First-principles data

Q: What does optB88-vdW//rev-vdW-DF2 give for the reaction Al(CH3)Cl2* → AlCl2* + CH3* on Mo(321) (remark: the same calculation in rev-vdW-DF2 missed its lab check)?
A: The reaction barrier measured from the adsorbed reactant is 0.40 eV and the transition-state energy referenced to the vapour-phase reactant is -2.63 eV.

Q: What does rev-vdW-DF2 give for Ru(CH2CHCHCH2)* dissociation to Ru(CH2CHCHCH)* + H* at the (0001) surface of ruthenium?
A: The C–H distance in the transition state, breaking bond is 1.60 Å, the abs(ν_imag) at the TS, rigid slab is 837 cm⁻¹, the Bader charge on the adsorbate in the transition state (net) is -0.37 e and the change in forward activation energy on including zero-point energy is -0.16 eV.

Task: estimate the r²SCAN result for the N_i defect in cubic CaF2 (remark: the spin is unsure; a lower state may be missing).
Answer: N site-projected magnetic moment inside the PAW augmentation sphere, defect charge +1 1.24 Bohr magnetons, N site-projected magnetic moment inside the PAW augmentation sphere, defect charge 0 0.58 Bohr magnetons, N site-projected magnetic moment inside the PAW augmentation sphere, defect charge -1 1.18 Bohr magnetons and N site-projected magnetic moment inside the PAW augmentation sphere, defect charge -2 0.57 Bohr magnetons

Task: estimate the ωB97X-D3(BJ) result for gaseous BiCl⁺ (doublet, cation of: bismuth monochloride).
Answer: Bi-Cl internuclear distance 2.313 Å

Task: estimate the r²SCAN result for the F-43m GaAs host with silicon incorporated at 3.7% of the gallium lattice positions (8.1×10²⁰ cm⁻³) (periodically repeated neutral dopants, lattice constants fixed at the undoped r2SCAN values, no SOC) (remark: the same calculation in HSE06 missed its lab check).
Answer: computed Δ(EC − EV) of the pristine host with the same density n of jellium-compensated electrons -0.005 eV

Task: estimate the PBEsol result for V_Cu-mediated Ru_Cu diffusion in fcc Cu (path: the lowest for long-range travel) (remark: a rival form or path lies close; this method missed its lab check).
Answer: migration volume (positive if pressure raises the barrier) 0.1 Å³, rate of change of the diffusion barrier with equibiaxial tensile strain in the (111) plane, lowest value over orientations -32 meV/%, rate of change of the diffusion barrier with equibiaxial tensile strain in the (111) plane, highest value over orientations 30 meV/%, min. dE_m/dε over orientations (uniaxial stress ∥ [100], tensile ε > 0) -75 meV/% and maximum strain derivative of the migration barrier over orientations, uniaxial stress along [100] (tensile strain positive) 37 meV/%

Q: What does r2SCAN+rVV10//rev-vdW-DF2 give for the reaction Co(acac)2(g) + 2 Al(CH3)2Cl(g) → CoAl(s) + 1/2 AlCl3(g) + 1/2 AlCl(g) + 7/2 C2H4(g) + 4 CO(g) + 3 CH4(g) (acac: acetylacetonate) (remark: this method missed its lab check, putting depositions too far uphill)?
A: The ΔEel for the reaction is 6.37 eV, the ΔrG at 200 °C, pi = 1 bar for every gas is 0.17 eV, the ΔrG at 300 °C, pi = 1 bar for every gas is -1.01 eV and the ΔrG at 400 °C, pi = 1 bar for every gas is -2.16 eV.

Q: What does B2GP-PLYP-D3(BJ)//ωB97X-D3(BJ) give for dissociative electron attachment to gas-phase CH3CF2CH3 producing CH3CF2⁻ and CH3 (parent molecule: 2,2-difluoropropane) (remark: not checked against measurements)?
A: The 0 K thermochemical threshold energy is 3.35 eV.